crystal	space group	theory	result
CuAl2(P2O7)2	P21/c	r²SCAN	energy separation to the next valence band of the same spin 0.16 eV
tetragonal NiAu2Zn	P4mm	r²SCAN	mean atoms-in-molecules (AIM) charge on Ni 0.05 e; mean atoms-in-molecules (AIM) charge on Au -0.24 e; mean atoms-in-molecules (AIM) charge on Zn 0.43 e
HfNb4S8	P63/mmc	r²SCAN	volume 19.1 Å³ per atom
rhombohedral NiTi3S6	R-3	r²SCAN	nickel 3d density of states at the Fermi energy per eV per nickel atom 0.82; titanium 3d density of states at the Fermi energy per eV per titanium atom 0.87; sulfur 3p density of states at the Fermi energy per eV per sulfur atom 0.10
C18H28Cl2F10P2Pd	P-1	r2SCAN+rVV10	volume 10.0 Å³ per atom
orthorhombic MgV2O2(BO3)	Pbam	r2SCAN+U	hole effective mass along the a axis 8.7 m0; m*_h,∥c 42 m0
monoclinic Sr2MnTaO6	C2/m	r2SCAN+U	unsigned on-site spin magnetic moment (Mn, w/ SOC) 3.33 Bohr magnetons
tetragonal Ba2ZrMoO6	I4/mmm	r2SCAN+U	volume 14.2 Å³ per atom
trigonal SrAlSnH	P3m1	HSE	theoretical bandgap energy 1.02 eV
monoclinic C8H5Cl2NO	P21/c	r2SCAN+rVV10	shortest H–N bond length 1.03 Å; shortest C–H bond length 1.08 Å; shortest C–O bond length 1.22 Å; NN C–C separation 1.38 Å; shortest C–Cl bond length 1.78 Å
monoclinic LiBaVF6	C2	r2SCAN+U	magnetic moment per atom 0.22 Bohr magnetons per atom
orthorhombic HfTi5Zn6	Immm	r²SCAN	principal component of the electric field gradient at the hafnium site -2.51 ×10²¹ V/m²; (V_xx − V_yy)/V_zz at the Hf site 0.58; Hf NQCC (absolute value) 205 MHz; position of the highest-frequency peak in the hafnium NQR spectrum 42.3 MHz
Sc6NiBi2	P-62m	r²SCAN	interband contribution to ε_2 at 0.5 eV 32; interband contribution to ε_2 at 0.75 eV 27; interband contribution to ε_2 at 1 eV 24; interband contribution to ε_2 at 1.25 eV 23; interband contribution to ε_2 at 1.5 eV 20; interband contribution to ε_2 at 2 eV 12
ScMgZrRu	P4mm	r²SCAN	N(E_F) 0.45 per eV per atom
orthorhombic K2Cd3Te4	Pnma	r2SCAN+rVV10 shifted to the HSE06 gap	RI (long-wavelength limit) 2.47; ε_∞ 6.12; refractive index at 589 nm 2.73; birefringence in the long-wavelength limit 0.117; birefringence at a wavelength of 589 nm 0.154; direct absorption edge (α = 1 μm⁻¹) 2.43 eV
LiBa2Ag3Sb4	P-4m2	r2SCAN+rVV10	⟨V_Bader⟩(Li) 3.9 Å^3; ⟨V_Bader⟩(Ba) 28.0 Å^3; ⟨V_Bader⟩(Ag) 23.2 Å^3; ⟨V_Bader⟩(Sb) 34.4 Å^3
orthorhombic Rh5ZnGa6	Immm	r²SCAN	shortest Rh–Ga bond length 2.54 Å; shortest Rh–Zn bond length 2.59 Å
WMoTe2Se2	P3m1	r2SCAN+rVV10	theoretical E_g (direct) 0.40 eV; theoretical energy gap including spin-orbit interaction 0.19 eV
tetragonal YNiRuGa2	I-4m2	r²SCAN	unscreened Drude ħω_p 4.06 eV; unscreened plasma energy (minimum over polarisation directions) 3.79 eV; first (lowest) plasmon energy 14.44 eV; localized surface plasmon resonance quality factor −ε_1/ε_2 at 633 nm 0.29; solar absorptance of an opaque sample 43 %; daylight transmittance of a 10 nm film 31 %
cubic HfCo4Ni	F-43m	r²SCAN	N(E_F) 1.15 per eV per atom
orthorhombic AcUPu2O8	Pmmm	r²SCAN	volume 13.9 Å³ per atom
orthorhombic Cr5Rh6Pd	Immm	r²SCAN	heat of formation -0.14 eV atom⁻¹
Ag4Mn3O8	R32	r2SCAN+U	n(Ag 4d) per atom summed over filled states 9.8; silver 4d band centre (filled states only, valence band top at zero) -2.56 eV; n(Mn 3d) per atom summed over filled states 4.8; manganese 3d band centre (filled states only, valence band top at zero) -4.40 eV; n(O 2p) per atom summed over filled states 5.0; oxygen 2p band centre (filled states only, valence band top at zero) -3.65 eV
Sr2CuIO6	I4/m	r²SCAN	heat of formation -1.67 eV atom⁻¹